Q: What does r2SCAN+rVV10 give for Cs₇BiTe [Amm2]?
A: The E_exf per unit area is 14.3 meV Å⁻².

Task: estimate the r²SCAN result for NiPtGa [C2/m].
Answer: cell volume per atom 13.2 Å^3/atom

Task: estimate the r²SCAN result for AcNiGe2 [I41/amd].
Answer: density 8.65 g/cm^3, energy above the lowest-energy combination of other phases -41 meV atom⁻¹, cohesion energy 4.71 eV atom⁻¹ and total density of states (TDOS) at EF 0.49 per eV per atom

Q: What does VASP (PBE) give for ZrN-gated stack of 1.8-nm-thick HfO₂ on 0.7-nm-thick SiO₂ with 3 atoms removed from the oxygen plane and 4 from the contact plane?
A: The Vth is -0.219 V, the channel charge per unit area is 14.9 10¹²/cm² and the effective work function φ_eff is 3.99 eV.

Q: What does HSE (33% exact exchange) defect energies in mass action give for sodium-doped SnSe with a dopant concentration of 10^18.83 cm⁻³, grown at 385 °C and anion share 1?
A: The common logarithm of the number of holes per cubic centimeter is 18.88, the log₁₀ of the charge carried by compensating defects in e per cm³ is 13.57, the log₁₀ solid solubility (cm⁻³) is 19.18 and the dopant supersaturation is -0.0884 eV.

Q: What does HSE06+D3 give for TiCl₂ [R-3m] (nonmagnetic calculation)?
A: The formation energy from the elements is -1.73 eV atom⁻¹.
Measurements on TiCl2 (P-3m1) find a formation enthalpy of -513.8 kJ/mol (298 K).

Task: estimate the DFT code (r2SCAN) result for Cu2O, doped with 10^18 cm⁻³ N, grown at 910 °C with anion share 1 and 10^0 bar of hydrogen, annealed at 600 °C (remark: hydrogen from H2 or its compound with the anion, whichever gives it the lower chemical potential).
Answer: log₁₀ of the charge carried by compensating defects in e per cm³ 16.3 and dopant supersaturation 0.285 eV

Q: What does r²SCAN give for CaBe2Ge2-type BaPt₂As₂(102)?
A: The work function is 3.94 eV.

Task: estimate the DFT code (PBEsol) result for Si: the Si(001) surface with 1 B, 2 Cl and 3 Si added, structure f34f25.
Answer: energy difference ΔE with respect to the starting configuration -0.38 eV

Q: What does r²SCAN give for ScThN2 [R-3m]?
A: The formation energy from the elements is -1.80 eV atom⁻¹.

Task: estimate the r2SCAN+rVV10 result for RbLaPt₄(001) [Pmma].
Answer: γ_surf 0.90 J/m^2

Q: What does r2SCAN+rVV10 give for InTeBr(101) [P2₁/c]?
A: The γ_surf is 0.21 J/m^2.

Task: estimate the DD-RSH-CAM with spin-orbit coupling result for InAlSiSe₄ [I222].
Answer: computed bandgap energy 3.33 eV

Q: What does r²SCAN give for Sr₂Be₂TiO₆ [R-3m]?
A: The net magnetic moment μ is 0.00 Bohr magnetons per atom.

Q: What does r²SCAN give for ZrNiSb [Pnma]?
A: The density is 8.45 g/cm^3, the energy above the lowest-energy combination of other phases is 42 meV atom⁻¹, the cohesion energy is 4.98 eV atom⁻¹ and the total density of states (TDOS) at EF is 0.48 per eV per atom.

Q: What does our DFT code (r2SCAN) give for CH₃/F/H-functionalized Si(111) (1/3 coverage each, ε = −1.5%)?
A: The ionization potential is 4.74 eV and the electron affinity energy is 4.12 eV.

Q: What does r2SCAN+U give for KCoO₂ [I-42d]?
A: The formation energy from the elements is -1.42 eV atom⁻¹.

Q: What does r2SCAN+rVV10 give for LaInTe₂ [R-3m]?
A: The formation energy from the elements is -1.22 eV atom⁻¹.

Q: What does GGA-PBEsol give for Ga₃InAs₃Sb strained by −1.5% and capped with MgCd₃S₃Te, cation layer first?
A: The magnitude of the lattice strain in the barrier layer is 2.77 %.

Q: What does r²SCAN give for LaNi₂B₂(112) [I4/mmm] (nonmagnetic calculation)?
A: The γ_surf is 1.60 J/m^2.

Task: estimate the r²SCAN result for RaNiSi [Pnma].
Answer: cell volume per atom 26.2 Å^3/atom

Q: What does r2SCAN+rVV10 give for CsSnCl₃ [R3m]?
A: The net magnetic moment μ is 0.00 Bohr magnetons per atom.

Task: estimate the r2SCAN+rVV10 result for NaBaP₇ [P2₁/m].
Answer: cell volume per atom 25.4 Å^3/atom

Q: What does a learned potential, on a structure that the potential relaxed and DFT didn't give for Ba₃RhO [Pnma]?
A: The volume after relaxation with a machine-learning interatomic potential instead of DFT is 27.95 Å^3/atom, the ΔEf with both energy and relaxation from an ML potential instead of DFT is -1.213 eV atom⁻¹ and the MLP-predicted formation energy with respect to competing phases for a structure relaxed by the MLP only, without DFT is 30 meV atom⁻¹.

Q: What does r²SCAN give for the (01-13) surface of ThCu2P2 [P-3m1]?
A: The γ_surf is 0.80 J/m^2.

Q: What does optB86b-vdW give for 2H-MoSe₂ [P6₃/mmc]?
A: The cell volume per atom is 20.5 Å^3/atom.

Q: What does DD-RSH-CAM, with the vacuum from r2SCAN+rVV10 give for the (10-10) surface of Zn2ScO2N [P-3m1]?
A: The IP (DD-RSH-CAM) is 4.86 eV and the DD-RSH-CAM electron affinity is 2.30 eV.

Task: estimate the VASP (LDA) result for Tl knocked out of AlP at +2% strain.
Answer: displacement energy Ed 12.6 eV, Frenkel pair energy 6.80 eV, barrier for return to the original site 0.0540 eV and defect-pair relaxation volume 0.843 Å³

Q: What does r²SCAN give for ScGa₂AlO₆ [Pna2₁]?
A: The hydrogenic donor binding energy is 36.80 meV, the effective Bohr radius of a hydrogenic donor is 13.4 Å and the ε_static (point-charge screening) is 14.5.

Task: estimate the r²SCAN result for NiV₂S₄ [C2/m].
Answer: formation energy from the elements -1.02 eV atom⁻¹

Task: estimate the r2SCAN+rVV10, against HSE06's band edges result for a Li_Be center in MgBeSe₂ [Pna2₁].
Answer: donor CTL below the CB minimum 4.16 eV, acceptor ionization energy of the dopant 0.79 eV and deepest defect energy level (above the VBM or below the CBM, whichever is closer) 0.79 eV

Q: What does DD-r2SCANH with spin-orbit coupling give for CdGeI [P-3m1]?
A: The computed bandgap energy is 1.19 eV.